First-principles data

formula  system  theory  remark  result
free-standing (111) slab of polar orthorhombic (Pca21) HfO2 with 8 cation layers  polar axis: c, adsorbed H2O: 4 per face, cell area: 45 Å²  r2SCAN on r2SCAN+rVV10 geometries  the same calculation in r2SCAN+rVV10 missed its lab check; includes the effect of the field from its faces' net charge  energy change from the bare film (per H2O taken up, negative if favorable) -1.189 eV
free-standing (011) slab of polar orthorhombic (Pca21) ZrO2 with 8 cation layers  polar direction [001], N substituting for lattice O (positive face) and adsorbed H⁺ (negative face), each at 1 per 38 Å² cell  one-shot HSE06 on r2SCAN+rVV10 orbitals and geometries  not checked against measurements; rough, as the bare film leaves this phase  energy change from the bare film (per pair of charges put on the faces, taking up NH3 and giving off H2O, negative if favorable) 2.390 eV
free-standing (010) slab of polar orthorhombic (Pca21) Hf0.5Zr0.5O2 with 2 cation layers  polarized along c, alternating planes of hafnium and zirconium, 2 oxygen per 27 Å² of each face exchanged for 2 fluorine apiece  r2SCAN+rVV10  not checked against measurements; it may have no barrier to the lower form; rough, as the bare film leaves this phase; only metastable  energy change from the bare film (per O replaced by 2 F, taking up HF and giving off H2O, negative if favorable) -2.366 eV